Calculated properties

MS0 predicts that NbMoO5 [P4/nmm] has an E_f of -2.39 eV atom⁻¹. DFT (PBEsol) predicts that Mg2SeTe [I-42d] has an E_f of -1.01 eV atom⁻¹. DFT (PBEsol) predicts that a Pb-on-Sn substitution (site 1 of 5) in Sn5Ge2Si5 [P1] (1/10 substitution) has a substitution energy E_sub of 0.62 eV. r2SCAN meta-GGA predicts that the Cu2O3 (010) surface [Fdd2] (5.9-Å-thick slab) has a CBM depth below vacuum of 6.75 eV. r2SCAN meta-GGA predicts that the Ti3MoGa2 (010) surface [Cmmm] (12.9-Å-thick slab) has a work function of 4.31 eV. r²SCAN+D3(BJ)-ATM gives Zr4ZnGa [P4/mcc] a density of states within about 0.4 eV of the Fermi energy of 1.081 states/eV per atom. HSE06+D3(BJ) predicts that Sb4As2Te3S [Cm] (remark: doubtful) has a theoretical band gap E_g of 0.21 eV. HSE12s+SOC gives the (010) surface of Ba3Cu2O5 [Immm] (6.1 Å film) a theoretical band gap E_g of 1.08 eV. HSE06 hybrid DFT predicts that Ba4CuAu2 [C2/m] has a density of states within about 0.4 eV of the Fermi energy of 0.643 states/eV per atom, a Hill-averaged shear modulus G_H of 9.56 GPa, an E_Hill of 24.40 GPa, a Poisson's ratio (Voigt–Reuss–Hill average) of 0.275, a polycrystalline P-wave velocity of 2.304 km s⁻¹ and a polycrystalline transverse sound velocity of 1.283 km s⁻¹. HSE12s predicts that the (010) surface of NbFeGe [Pnma] (7.6 Å film) (remark: doubtful) has a work function of 4.33 eV. DFT (PBEsol) predicts that the V3Se4 (010) surface [C2/m] (6.7-Å-thick slab) (remark: not the ground state; doubtful) has a total magnetic moment per atom of 0.29 μB per atom. r²SCAN+D4 gives 12H-CdI2 [P-3m1] (remark: doubtful: it includes the strain energy of another functional's geometry) an E_f of -0.94 eV atom⁻¹. In the lab, CdI2 (phase not stated) shows a formation enthalpy of -48.4 kcal/mol (298 K). MS0 predicts that a sheet of MnGeCl4 [C2/m] (2 layers) has a total magnetic moment per atom of 0.83 μB per atom. SCAN+rVV10 gives the Pb2SeTe (100) surface [I41/amd] (15.7-Å-thick slab) a valence band maximum below the vacuum level of 4.61 eV. DFT-LDA gives an isolated sheet of Hf2TaTe6 [C2/m] (2-layer) a density of states within about 0.2 eV of the Fermi energy of 0.448 states/eV per atom. DFT (PBEsol) predicts that LaIrNi2 [R3m] has an elastic modulus C13 of 47.35 GPa, an elastic modulus C33 of 185.8 GPa, an elastic modulus C44 of 9.50 GPa and a Poisson's ratio (Voigt–Reuss–Hill average) of 0.349. DFT-LDA gives a neutral Zn monovacancy (site 4 of 4) in Mg3Zn4Se7 [R3m] (supercell of 42 atoms) a theoretical HOMO-LUMO gap of 0.000 eV. HSE06 hybrid DFT predicts that Ca2TeF2 [I4/mmm] has a theoretical max. energy gap near E_F of 2.257 eV and a theoretical HOMO-LUMO gap of 2.257 eV. r2SCAN meta-GGA predicts that Mg6Zn2Se5STe2 [Fmm2] has an effective mass of electrons of 0.21 m0. HSE06 hybrid DFT predicts that Mg3Rh3In [R-3m] has a density of states within about 0.4 eV of the Fermi energy of 0.219 states/eV per atom. r²SCAN+D3(BJ) predicts that a sheet of Nb2WS6 [C2/m] (2 layers) has a work function of 5.71 eV. HISS predicts that the ScPdP (10-10) surface [P-62m] (11.3-Å-thick slab) has a theoretical band gap E_g of 0.00 eV. HSE12s predicts that SrYCr2O8 [I-4m2] has a largest local spin magnetic moment μ_spin of 0.851 μ_B. HSE06 hybrid DFT predicts that a B-on-N substitution in Hf2InN [R-3m] (1/7 substitution) has a density of states within about 0.4 eV of the Fermi energy of 0.296 states/eV per atom.